Calculated properties

Compound & Space group & System & Theory & Result \\
\hline
HfSiO4 & Cmmm & +1.2% biaxial strain in the (010) plane & DFT-HSE06 & calculated smallest direct gap 3.495 eV; hole mass (harmonic mean over directions) 1.616 m_e; energy relative to the unstrained cell 6.924 meV/atom; mean in-plane stress, positive in tension 9.384 GPa \\
rhombohedral Cd3Zn2Se4Te & R3m, no. 160 & - & DFT-r2SCAN & calculated smallest direct gap 0.313 eV \\
monoclinic Sc2Ga4AlInO12 & C2, no. 5 & -2% uniaxial strain along [100] & DFT-r2SCAN & calculated smallest direct gap 3.425 eV \\
trigonal Cd5MgS3Se3 & P3m1, no. 156 & - & HSE06@PBE & calculated smallest direct gap 1.732 eV \\
triclinic CsB3S5 & P1, no. 1 & +3% uniaxial strain along [100] & DFT-r2SCAN & calculated smallest direct gap 2.948 eV \\
triclinic C14H14N4O6 & P-1, no. 2 & - & RS-DDH & calculated smallest direct gap 5.214 eV \\
Pb2Sn4Se5Te & P3m1 & - & DFT-r2SCAN & calculated smallest direct gap 0.279 eV \\
rhombohedral Pb4SnS5 & R-3m, no. 166 & +4.5% shear strain between [11-20] and [1-100] & DFT-HSE06 & calculated smallest direct gap 0.566 eV \\